gaseous Si(SiCl3) (name: (trichlorosilyl)silicon) was studied in binary-encounter-Bethe (BEB) theory on G0W0 levels//ωB97X-D3(BJ) (remark: not checked against measurements), where its total electron-impact ionization cross section Q_ion(8 eV) equals 0.00940 Å², its total electron-impact ionization cross section Q_ion(10 eV) equals 0.482 Å², its total electron-impact ionization cross section Q_ion(12 eV) equals 1.25 Å², its total electron-impact ionization cross section Q_ion(15 eV) equals 3.60 Å², its total electron-impact ionization cross section Q_ion(20 eV) equals 7.94 Å² and its total electron-impact ionization cross section Q_ion(30 eV) equals 13.3 Å². gaseous AsH(NEtMe)2 (name: bis(ethylmethylamino)arsine) was studied in binary-encounter-Bethe (BEB) theory on G0W0 levels//ωB97X-D3(BJ) (remark: not checked against measurements), where its total electron-impact ionization cross section Q_ion(8 eV) equals 0.0126 Å², its total electron-impact ionization cross section Q_ion(10 eV) equals 0.630 Å², its total electron-impact ionization cross section Q_ion(12 eV) equals 1.66 Å², its total electron-impact ionization cross section Q_ion(15 eV) equals 4.43 Å², its total electron-impact ionization cross section Q_ion(20 eV) equals 10.6 Å² and its total electron-impact ionization cross section Q_ion(30 eV) equals 19.5 Å². Within binary-encounter-Bethe (BEB) theory on G0W0 levels//ωB97X-D3(BJ), gaseous RhCp2 (name: bis(cyclopentadienyl)rhodium) (remark: not checked against measurements) is found to have a total electron-impact ionization cross section Q_ion(8 eV) of 0.617 Å², a total electron-impact ionization cross section Q_ion(10 eV) of 2.19 Å², a total electron-impact ionization cross section Q_ion(12 eV) of 4.31 Å², a total electron-impact ionization cross section Q_ion(15 eV) of 8.19 Å², a total electron-impact ionization cross section Q_ion(20 eV) of 14.9 Å² and a total electron-impact ionization cross section Q_ion(30 eV) of 24.4 Å². gaseous GeF (name: fluorogermylidyne radical) was studied in binary-encounter-Bethe (BEB) theory on G0W0 levels//ωB97X-D3(BJ) (remark: not checked against measurements), where its total electron-impact ionization cross section Q_ion(8 eV) equals 0.0844 Å², its total electron-impact ionization cross section Q_ion(10 eV) equals 0.460 Å², its total electron-impact ionization cross section Q_ion(12 eV) equals 0.781 Å², its total electron-impact ionization cross section Q_ion(15 eV) equals 1.28 Å², its total electron-impact ionization cross section Q_ion(20 eV) equals 2.29 Å² and its total electron-impact ionization cross section Q_ion(30 eV) equals 3.63 Å². gaseous W(CO)5(NCMe) (name: (acetonitrile)pentacarbonyltungsten) was studied in binary-encounter-Bethe (BEB) theory on G0W0 levels//ωB97X-D3(BJ) (remark: not checked against measurements), where its total electron-impact ionization cross section Q_ion(8 eV) equals 0.460 Å², its total electron-impact ionization cross section Q_ion(10 eV) equals 1.85 Å², its total electron-impact ionization cross section Q_ion(12 eV) equals 3.07 Å², its total electron-impact ionization cross section Q_ion(15 eV) equals 4.92 Å², its total electron-impact ionization cross section Q_ion(20 eV) equals 10.5 Å² and its total electron-impact ionization cross section Q_ion(30 eV) equals 19.1 Å².